DFT results

According to optB86b-vdW on r2SCAN geometries, Na on Mo's site in MoP (space group P-6m2) (rich limits set by the pure elements or spontaneous vacancies, ignoring other compounds) (remark: not checked against measurements) has a defect formation energy of dissolved Na, Mo-rich chemical potentials, bulk Na reference of 2.51 eV and a defect formation energy of dissolved Na, P-rich chemical potentials, bulk Na reference of 1.14 eV.

According to PBEsol on r2SCAN geometries, an additional potassium atom in the amorphous Ir45Ta55 matrix (relaxed from the largest voids, mean over sites) (remark: not checked against measurements; a learned potential made the glass) has a dissolution energy relative to bulk K of 4.79 eV and a saddle-point solution energy of the lowest-barrier hop vs. bulk K of 7.03 eV.

According to PBEsol on r2SCAN geometries, an additional tantalum atom in the amorphous Ti35Al15N50 matrix (relaxed from the largest voids, mean over sites) (remark: not checked against measurements; a learned potential made the glass; an estimate, as the glass settled further at some sites) has a dissolution energy relative to bulk Ta of -0.22 eV.

According to PBEsol on r2SCAN geometries, Cr_{i} in TaN (space group P-6m2) (remark: not checked against measurements) has a dissolution energy of Cr, referenced to bulk Cr of 8.58 eV.

According to optB86b-vdW on r2SCAN geometries, Ir_{Pt} in PtAl2 (space group Fm-3m) (rich limits set by the pure elements or spontaneous vacancies, ignoring other compounds) (remark: not checked against measurements) has a defect formation energy of dissolved Ir, Pt-rich chemical potentials, bulk Ir reference of 0.56 eV and a defect formation energy of dissolved Ir, Al-rich chemical potentials, bulk Ir reference of -2.10 eV.

At the RPBE on rescaled r2SCAN geometries level, O trapped at a vacancy of N in Ta4N5 (space group I4/m) (the lowest of the inequivalent N sites, O next to 5 Ta and 1 N, including the vacancy's formation, O taken from O2 gas, removed N referred to the pure element) (remark: not checked against measurements) shows an E_sol (no ZPE) of -1.32 eV and a solution energy including r2SCAN zero-point energy of -1.30 eV.

According to PBEsol on r2SCAN geometries, Os on Ta's site in Ta2N (space group P-31m) (rich limits set by the pure elements or spontaneous vacancies, ignoring other compounds) (remark: not checked against measurements) has a defect formation energy of dissolved Os, Ta-rich chemical potentials, bulk Os reference of 2.83 eV and a defect formation energy of dissolved Os, N-rich chemical potentials, bulk Os reference of 1.24 eV.

According to optB86b-vdW on r2SCAN geometries, Be on Ta's site in TaC (space group Fm-3m) (remark: not checked against measurements) has a Be impurity formation energy, referenced to bulk Be and bulk Ta of 2.84 eV.

At the DD-PBE0 on r2SCAN geometries level, an additional tungsten atom in the amorphous HfAl2O5 matrix (charge +4, Fermi level at mid-gap, mean over cells' lowest sites) (remark: not checked against measurements; a learned potential made the glass) shows a solution energy referenced to the isolated W atom of -6.21 eV.

At the optB86b-vdW on r2SCAN geometries level, Li_{Si} in Ni3Si (space group Pm-3m) (remark: not checked against measurements) shows a Li impurity formation energy, referenced to bulk Li and bulk Si of 1.95 eV.

According to optB86b-vdW on r2SCAN geometries, La_{Ti} in TiSi (space group Pnma) (rich limits set by the pure elements or spontaneous vacancies, ignoring other compounds) (remark: not checked against measurements) has a defect formation energy of dissolved La, Ti-rich chemical potentials, bulk La reference of 3.05 eV and a defect formation energy of dissolved La, Si-rich chemical potentials, bulk La reference of 1.50 eV.

At the r2SCAN+rVV10 on rescaled r2SCAN geometries level, I trapped at a vacancy of Al in OsAl (space group Pm-3m) (I next to 8 Os and 6 Al, including the vacancy's formation, I taken from HI with release of H2, removed Al referred to the pure element) (remark: not checked against measurements) shows an E_sol (no ZPE) of 4.62 eV and a solution energy including r2SCAN zero-point energy of 4.65 eV.

At the PBEsol on rescaled r2SCAN geometries level, P at a vacancy trap site in W (space group Pm-3n) (the lowest of the inequivalent W sites, P next to 10 W, including the vacancy's formation, P taken from P2 gas) (remark: not checked against measurements) shows an E_sol (no ZPE) of -0.45 eV and a solution energy including r2SCAN zero-point energy of -0.43 eV.

At the PBEsol on r2SCAN geometries level, an additional sodium atom in the amorphous GeSe matrix (charge +1, Fermi level at mid-gap, mean over cells' lowest sites) (remark: not checked against measurements; a learned potential made the glass) shows a dissolution energy relative to bulk Na of -1.70 eV and a solution energy referenced to the isolated Na atom of -2.85 eV.

At the r²SCAN level, an additional titanium atom in the amorphous HfAl2O5 matrix (charge +3, Fermi level at mid-gap, mean over cells' lowest sites) (remark: not checked against measurements; a learned potential made the glass; the glass settled further in some cells) shows a dissolution energy relative to bulk Ti of -2.77 eV and a solution energy referenced to the isolated Ti atom of -7.41 eV.

At the PBEsol on r2SCAN geometries level, an additional gallium atom in the amorphous TiO2 matrix (charge +3, Fermi level at mid-gap, mean over cells' lowest sites) (remark: not checked against measurements; a learned potential made the glass) shows a dissolution energy relative to bulk Ga of -3.35 eV and a solution energy referenced to the isolated Ga atom of -6.42 eV.

According to PBEsol on r2SCAN geometries, an additional rhenium atom in the amorphous Ta75Si25 matrix (relaxed from the largest voids, mean over sites) (remark: not checked against measurements; a learned potential made the glass) has a dissolution energy relative to bulk Re of 1.09 eV.

At the r2SCAN+rVV10 on r2SCAN geometries level, an additional nickel atom in the amorphous Ta3N5 matrix (charge 0, mean over cells' lowest sites) (remark: not checked against measurements; a learned potential made the glass; charge or spin leaves the guest in some cells; an electronic state is unsure) shows a dissolution energy relative to bulk Ni of -0.14 eV and a solution energy referenced to the isolated Ni atom of -4.98 eV.

According to r²SCAN, an additional silicon atom in the amorphous Ru72B28 matrix (relaxed from the largest voids, mean over sites) (remark: not checked against measurements; a learned potential made the glass) has a dissolution energy relative to bulk Si of -0.66 eV and a saddle-point solution energy of the lowest-barrier hop vs. bulk Si of 0.57 eV.

According to r2SCAN+rVV10 on rescaled r2SCAN geometries, the V_Al–Cl complex in Ti2AlN (space group P63/mmc) (Cl next to 3 Ti, including the vacancy's formation, Cl taken from HCl with release of H2, removed Al referred to the pure element) (remark: not checked against measurements) has an E_sol (no ZPE) of 2.36 eV and a solution energy including r2SCAN zero-point energy of 2.35 eV.

At the optB86b-vdW on r2SCAN geometries level, interstitial Be in Ta2AlC (space group P63/mmc) (remark: not checked against measurements) shows a dissolution energy of Be, referenced to bulk Be of 0.83 eV.

According to r²SCAN, an additional magnesium atom in the amorphous Ta39Al14N47 matrix (relaxed from the largest voids, mean over sites) (remark: not checked against measurements; a learned potential made the glass) has a dissolution energy relative to bulk Mg of 0.76 eV.

According to optB86b-vdW on r2SCAN geometries, Cr_{Si} in ZrSi2 (space group Cmcm) (the lowest of the inequivalent sites, rich limits set by the pure elements or spontaneous vacancies, ignoring other compounds) (remark: not checked against measurements) has a defect formation energy of dissolved Cr, Zr-rich chemical potentials, bulk Cr reference of 0.66 eV and a defect formation energy of dissolved Cr, Si-rich chemical potentials, bulk Cr reference of 1.66 eV.

At the r²SCAN level, Li_{Al} in RhAl (space group Pm-3m) (remark: not checked against measurements; may not be converged with the cell's size) shows a Li impurity formation energy, referenced to bulk Li and bulk Al of 0.51 eV.

At the HSE06 on r2SCAN geometries level, an extra Co atom in amorphous TeO2 (charge +1, Fermi level at mid-gap, mean over cells' lowest sites) (remark: not checked against measurements; a learned potential made the glass; charge or spin leaves the guest in some cells) shows a solution energy referenced to the isolated Co atom of -4.04 eV.

At the RPBE on r2SCAN geometries level, an additional antimony atom in the amorphous Ta50C25N25 matrix (relaxed from the largest voids, mean over sites) (remark: not checked against measurements; a learned potential made the glass) shows a dissolution energy relative to bulk Sb of 2.17 eV.

At the r2SCAN+rVV10 on rescaled r2SCAN geometries level, Cl trapped at a vacancy of C in W2C (space group P-31m) (the lowest of the inequivalent C sites, Cl next to 6 W and 7 C, including the vacancy's formation, Cl taken from HCl with release of H2, removed C referred to the pure element) (remark: not checked against measurements) shows an E_sol (no ZPE) of 5.20 eV and a solution energy including r2SCAN zero-point energy of 5.21 eV.

At the RPBE on r2SCAN geometries level, V on Al's site in Mo3Al (space group Pm-3n) (rich limits set by the pure elements or spontaneous vacancies, ignoring other compounds) (remark: not checked against measurements) shows a defect formation energy of dissolved V, Mo-rich chemical potentials, bulk V reference of 0.16 eV and a defect formation energy of dissolved V, Al-rich chemical potentials, bulk V reference of 1.08 eV.

At the RPBE on rescaled r2SCAN geometries level, F trapped at a vacancy of Nb in Nb4N3 (space group I4/mmm) (the lowest of the inequivalent Nb sites, F next to 5 Nb and 12 N, including the vacancy's formation, F taken from HF with release of H2, removed Nb referred to the pure element) (remark: not checked against measurements) shows an E_sol (no ZPE) of 1.53 eV and a solution energy including r2SCAN zero-point energy of 1.47 eV.

At the RPBE on r2SCAN geometries level, Ni_{C} in Ti2CN (space group I41/amd) (an ordered alloy) (remark: not checked against measurements) shows a defect formation energy of dissolved Ni, carbon chemical potential from diamond, Ni from its bulk of 3.38 eV.

At the PBEsol on rescaled r2SCAN geometries level, the V_Ir–Ar complex in IrO2 (space group P42/mnm) (Ar next to 6 O, including the vacancy's formation, Ar taken from Ar gas, removed Ir referred to the pure element) (remark: not checked against measurements) shows an E_sol (no ZPE) of 7.49 eV and a solution energy including r2SCAN zero-point energy of 7.54 eV.

According to r2SCAN on r2SCAN+rVV10 geometries, one He atom in amorphous LaAlO3 (at one cell's lowest site, centred 2.38 Å from the nearest atom of the undisturbed glass, closest contact He to O 2.55 Å) (remark: not checked against measurements; a learned potential made the glass) has a solution energy (relative to the free gas, negative if bound) of 0.23 eV.